DFT-PBEsol predicts that LiSrSb [P6₃/mmc] has a calculated band gap of 0.60 eV. DFT-PBEsol predicts that Ti₄C₂SbTe [P6̄m2] has a volume of 14.6 Å³/atom. MACE-MPA-0 (machine-learned potential) gives InNbO₄ [Cmcm] a formation energy of -2.25 eV/atom. r²SCAN+D3(BJ) gives LiI [P3̄m1] (+1% strain along [11̄00], no Poisson relaxation) an energy relative to the unstrained cell of 0.211 meV/atom and a uniaxial stress, positive in tension of 0.212 GPa. DFT-PBEsol gives W₂NbB₂ [P4/mbm] a formation energy of -0.40 eV/atom. r²SCAN+rVV10 gives HfTiCu [P4/mmm] (remark: doubtful: the average over energy may be far from the value at the Fermi level itself, and can even change the other way) a density of states within about 0.2 eV of the Fermi level of 0.498 states/eV per atom. DFT-r2SCAN predicts that ordered Ag₂Te₀.₅Se₀.₅ [P4mm] has an electron effective mass of 0.22 m_e. r²SCAN+D3(BJ) predicts that Pt₃SeS₅ [P3m1] has a formation energy of -0.50 eV/atom. r²SCAN-L gives GeZr₂C₃ [P3m1] (remark: doubtful) an electron effective mass of 0.61 m_e. DFT-r2SCAN gives TiTa3Si2 [Fmm2] (+0.5% biaxial strain in the (001) plane) a lattice constant a of 5.040 Å, a lattice constant b of 8.774 Å, a lattice constant c of 8.655 Å, a density of 11.22 g/cm³, a mean distance to the nearest neighbour of 2.594 Å and a shortest distance from Ti to its first shell of neighbours of 2.632 Å. r²SCAN+D3(BJ)-ATM+SOC predicts that In5P4Sb [Imm2] (-2.4% biaxial strain in the (100) plane) has an energy relative to the unstrained cell of 12.45 meV/atom and a mean in-plane stress, positive in tension of -3.094 GPa. DFT-HSE06 predicts that ordered In₀.₂₅Ga₀.₇₅S [Pm] has a calculated band gap of 2.67 eV.